When SnHfS4 (tin hafnium sulfide) [Cmmm] is calculated with PBEsol, the E_f is -0.88 eV/atom.
When LiNbSe3 (lithium niobium selenide) [C2/m] is calculated with PET-MAD-S 1.6 (machine-learned potential), the E_f is -0.95 eV/atom.
When Sn3Sb4 (tin antimonide) [P63/m] is calculated with PBEsol, the E_f is 0.12 eV/atom.
When Na2PO8Cl [P3] is calculated with PBEsol, the E_f is -1.05 eV/atom.
Experimentally, OsSi (P213) has a formation enthalpy of -65.2 kJ/mol (298 K). When osmium monosilicide [P63/mmc] (started as wurtzite) is calculated with PBE, the E_f is 0.45 eV/atom.
When TaVO5 [Cmcm] is calculated with r²SCAN, the E_f is -2.65 eV/atom.
We ran PBEsol on AgGaC (silver gallium carbide) [F-43m] and found that its E_f is 1.09 eV/atom.
We ran PBE on KBiZr2O6 (potassium bismuth zirconium oxide) [Pmm2] (remark: doubtful) and found that its E_f is -2.62 eV/atom.
When intermetallic PdNiIn2 [P21/m] is calculated with PBE, the E_f is -0.28 eV/atom.
Experimentally, CuInSe2 (I-42d) has a formation enthalpy of -200 kJ/mol. When chalcopyrite copper indium diselenide is calculated with PET-OMAD-S (machine-learned potential), the E_f is -0.40 eV/atom.
When GeSb2Se4 [R-3m] is calculated with LAK, the E_f is 0.14 eV/atom.
We ran PET-OMat-S (machine-learned potential) on intermetallic NbWMo [I4mm] and found that its E_f is -0.08 eV/atom.
When Sr2TiMnO6 (strontium titanium manganese oxide) [P4/mmm] is calculated with PBE (remark: doubtful: it includes the strain energy of another functional's geometry), the E_f is -2.72 eV/atom.
When AsNbO4 [Cmmm] is calculated with SevenNet-0 (machine-learned potential), the E_f is -1.77 eV/atom.
In the lab, NiSi (Pnma) shows a formation enthalpy of -89.6 kJ/mol, or -0.464 eV/atom (298 K). When nickel monosilicide [Fm-3m] is calculated with RPBE, the E_f is 0.10 eV/atom.
When TaAsBr [P-3m1] is calculated with PBE (remark: doubtful: it includes the strain energy of another functional's geometry), the E_f is -0.36 eV/atom.
When intermetallic Ti3Zn [Pmm2] is calculated with WC, the E_f is -0.04 eV/atom.
When Sr2GdReO6 (strontium gadolinium rhenium oxide) [Fm-3m] is calculated with PBE+U, the E_f is -2.94 eV/atom.
When LaZn2Si2 [Imm2] is calculated with PBEsol, the E_f is -0.40 eV/atom.
When In3GaTe4 (indium gallium telluride) [I-42m] is calculated with r²SCAN (remark: doubtful: it includes the strain energy of another functional's geometry), the E_f is -0.35 eV/atom.
We ran WC on Sn2FeTaO6 (tin iron tantalum oxide) [P4/mmm] (remark: not the ground state; doubtful: it includes the strain energy of another functional's geometry) and found that its E_f is -1.70 eV/atom.
We ran SevenNet-0 (machine-learned potential) on Sn4S5Se3 [Cm] and found that its E_f is -0.37 eV/atom.
When cubic lead zirconate is calculated with LDA (remark: doubtful: it includes the strain energy of another functional's geometry), the E_f is -2.71 eV/atom.
When PbGeSSe [R3m] is calculated with r²SCAN (remark: doubtful: it includes the strain energy of another functional's geometry), the E_f is -0.39 eV/atom.